compound  space group  method  ΔEg (smallest vertical gap minus band gap, HSE06 with SOC) [eV]  HSE06 band gap reduction due to spin-orbit coupling [eV]
tetragonal Al2BiS4  P4/nnc  HSE06 with spin-orbit coupling  0.07  0.97
Ag2ZrTe3  C2/m  HSE06 with spin-orbit coupling  0.22  0.12
orthorhombic GaBiO4  Cmmm  HSE06 with spin-orbit coupling  0.00  -0.05
orthorhombic SnPtTe  Pca2_1  HSE06 with spin-orbit coupling  0.13  0.00
rhombohedral SnIn4Se8  R3m  HSE06 with spin-orbit coupling  0.05  0.06
tetragonal ordered InSb0.5P0.5  I-42d  HSE06 with spin-orbit coupling  0.00  0.13
triclinic Ti2ZrO6  P1  HSE06 with spin-orbit coupling  0.00  0.00
monoclinic AuBiO2  C2/c  HSE06 with spin-orbit coupling  0.30  0.27
tetragonal ordered BeTe0.5Se0.5  I-42d  HSE06 with spin-orbit coupling  0.00  0.21
rhombohedral PbCaTe2  R-3m  HSE06 with spin-orbit coupling  0.00  0.88
orthorhombic Nb8SrO14  Pbam  HSE06 with spin-orbit coupling  0.00  0.00
BaAlBO4  Cm  HSE06 with spin-orbit coupling  0.04  0.00
tetragonal In2AgAsS2  I-4m2  HSE06 with spin-orbit coupling  0.00  0.03
PbZrO4  P2/c  HSE06 with spin-orbit coupling  0.17  -0.02
antifluorite Li2Se  -  HSE06 with spin-orbit coupling  0.56  0.14
rhombohedral TaLiTeO6  R3  HSE06 with spin-orbit coupling  0.31  0.00
tetragonal Sn2BeMgAs4  I-4  HSE06 with spin-orbit coupling  0.00  0.12
rhombohedral SnPb4Te5  R-3m  HSE06 with spin-orbit coupling  0.00  0.80
hexagonal InLuO3  P6_3cm  HSE06 with spin-orbit coupling  0.16  0.01
monoclinic Hf3Sr2S8  C2/m  HSE06 with spin-orbit coupling  0.08  0.00
ScInS3  I41/amd  HSE06 with spin-orbit coupling  0.00  0.02
GaAl4Sb5  R3m  HSE06 with spin-orbit coupling  0.00  0.23
tetragonal PdS  -  HSE06 with spin-orbit coupling  0.20  -0.01
orthorhombic InSbS3  Pnma  HSE06 with spin-orbit coupling  0.14  0.04